With HSE06 hybrid DFT, we obtain for Sb substituting for Se (3-fold site) in PbCdSe2 (space group R3m) (1 in 14) a theoretical widest gap near the Fermi level of 0.426 eV, a theoretical gap between filled and empty levels of 0.117 eV, a net spin moment of the cell of 1 μB and a largest spin moment on one atom of 0.344 μB.